HSE gives C on O's site in alpha-Al2O3 (R-3c) (remark: the host's gap may be too narrow) a (+4/0) CTL above the VBM of 2.85 eV, a (+4/0) CTL below the CBM of 5.26 eV, an acceptor ionization energy (0/−1) of 3.75 eV, a (0/−1) CTL below the CBM of 4.36 eV, a (−1/−2) CTL above the VBM of 5.55 eV and a (−1/−2) CTL below the CBM of 2.56 eV.
r²SCAN predicts that the Hf_Y defect in cubic O3Y2 (in its lowest form at each charge) (remark: its two charges lie on unlike sites or axes; one charge would lose its carrier to a band; not checked against measurements) has an acceptor ionization energy (0/−1) of 4.75 eV, a pressure coefficient of the (0/-1) charge transition level with respect to the valence band edge of 26 meV/GPa and a pressure dependence of the (0/-1) level depth below E_C, d(E_C − E_T)/dP of 1 meV/GPa.
HISS predicts that interstitial Ru in monoclinic HfO2 (P21/c) (net spin 1 μB at charge -1 and 0 μB at charge -2) (remark: one charge is never the lowest (negative U); this method missed its lab check) has a (−1/−2) CTL above the VBM of 5.63 eV and a (−1/−2) CTL below the CBM of 0.95 eV.
HSE predicts that the P_i defect in O6Pb2TiZr (R3m, no. 160) (remark: a lower state may be missing; an unsure finite-size correction; the host's gap is unsure; this method missed its lab check) has a (+5/+3) CTL above the VBM of 1.99 eV and a (+5/+3) CTL below the CBM of 1.94 eV.
rev-vdW-DF2 gives Pd substituting for Se in free-standing monolayer 2H-MoSe2 (remark: such values missed their lab check) an acceptor ionization energy (0/−1) of 1.57 eV, a (0/−1) CTL below the CBM of -0.07 eV and a CTL (0/-1) w.r.t. vacuum of -3.97 eV.
r2SCAN with HSE06 band edges predicts that the Cr_La defect in hexagonal La2O3 (remark: less sure for a partly filled d or f shell; r2SCAN misplaces the host's 4f levels; a charge may not be stable; the host's gap may be too narrow; this method missed its lab check) has a (+1/0) CTL above the VBM of 3.12 eV, a donor ionization energy (+1/0) of 2.16 eV, an acceptor ionization energy (0/−1) of 3.18 eV, a (0/−1) CTL below the CBM of 2.10 eV, a (−1/−2) CTL above the VBM of 4.68 eV and a (−1/−2) CTL below the CBM of 0.60 eV.
r2SCAN with HSE06 band edges predicts that the Fe_Mg defect in normal spinel Al2MgO4 (remark: less sure for a partly filled d or f shell; the carriers may be the host's own; a charge may not be stable; the host's gap may be too narrow; this method missed its lab check) has a (+2/+1) CTL above the VBM of 0.41 eV and a (+2/+1) CTL below the CBM of 6.77 eV.
DD-r2SCAN gives the V_Si defect in sinoite (N2OSi2) (net spin 0 μB at charge 0 and 1 μB at charge -1, in a metastable form at charge 0) (remark: one charge is never the lowest (negative U)) an acceptor ionization energy (0/−1) of 1.74 eV and a (0/−1) CTL below the CBM of 6.31 eV.
r2SCAN+rVV10 with spin–orbit coupling predicts that F_N defect in a freestanding h-BN monolayer (remark: such values missed their lab check) has a (+2/+1) CTL above the VBM of -0.60 eV, a CTL (+2/+1) w.r.t. vacuum of -6.64 eV, a (+1/0) CTL above the VBM of -0.37 eV, a CTL (+1/0) w.r.t. vacuum of -6.41 eV, an acceptor ionization energy (0/−1) of 4.84 eV and a CTL (0/-1) w.r.t. vacuum of -1.21 eV.
r²SCAN predicts that the V_O-Si_Zr complex in monoclinic O2Zr (in its lowest form at each charge) (remark: not checked against measurements) has an acceptor ionization energy (0/−1) of 3.69 eV, a pressure coefficient of the (0/-1) charge transition level with respect to the valence band edge of 7 meV/GPa and a pressure dependence of the (0/-1) level depth below E_C, d(E_C − E_T)/dP of -7 meV/GPa.
dielectric-dependent range-separated hybrid r2SCAN gives Sc on Mo's site in free-standing monolayer 2H-MoTe2 (remark: such values missed their lab check) an acceptor ionization energy (0/−1) of 0.95 eV, a (0/−1) CTL below the CBM of 0.95 eV, a CTL (0/-1) w.r.t. vacuum of -4.45 eV, a (−1/−2) CTL above the VBM of 1.62 eV, a (−1/−2) CTL below the CBM of 0.29 eV and a CTL (-1/-2) w.r.t. vacuum of -3.78 eV.
PBEsol on r2SCAN geometries predicts that gallium interstitial in amorphous Si2N2O (mean over cells' lowest sites) (remark: not checked against measurements; a learned potential made the glass; the guest binds to a flaw of the glass in some cells; inside a band) has a (+3/+1) CTL above the VBM of -0.15 eV.
r2SCAN+rVV10 gives Ti adatom on free-standing monolayer SnO (remark: the electrons may not be bound; the same atoms are lower as another defect; one charge is never the lowest in HSE06 (negative U); an unsure charge correction; such values missed their lab check) a (−1/−2) CTL above the VBM of 3.87 eV, a (−1/−2) CTL below the CBM of -0.45 eV and a CTL (-1/-2) w.r.t. vacuum of -1.99 eV.
r2SCAN+rVV10 with HSE06 band edges + a hydrogenic model with r2SCAN's band mass predicts that the Zr_Al defect in AlAs4In3 (P-43m, no. 215) (an ordered alloy) (remark: spin-orbit coupling matters here, and is left out; less sure for a partly filled d or f shell; this method missed its lab check) has a (+1/0) CTL above the VBM of 1.03 eV and a donor ionization energy (+1/0) of 0.01 eV.
G0W0 from r2SCAN + r2SCAN relaxation energies gives the Ti_i defect in B4C (Cm, no. 8) (remark: a lower state may be missing; less sure for a partly filled d or f shell; the host's gap may be too narrow; not converged with the cell's size; not checked against measurements) a (+2/+1) CTL above the VBM of 1.42 eV, a (+1/0) CTL above the VBM of 2.13 eV, an acceptor ionization energy (0/−1) of 2.65 eV and a (−1/−2) CTL above the VBM of 3.53 eV.
r²SCAN predicts that N on Si's site next to interstitial O in diamond cubic Si (Fd-3m) (in its lowest form at each charge) has an acceptor ionization energy (0/−1) of 0.72 eV, a pressure coefficient of the (0/-1) charge transition level with respect to the valence band edge of -17 meV/GPa and a pressure dependence of the (0/-1) level depth below E_C, d(E_C − E_T)/dP of 0 meV/GPa.